[SevenNet-0 (machine-learned potential)] Li2NbAsO6 in R-3 (remark: without LO-TO splitting): highest optical phonon frequency at Γ = 808 cm^-1
[HSE06+BSE] CdCl₂ in P3̄m1: binding energy of the first direct exciton = 0.528 eV, BSE refractive index at 589 nm = 2.034 [measured: CdCl2 (R-3m): exciton binding energy 0.5 eV, refractive index 1.714 (at 589 nm, least principal value)]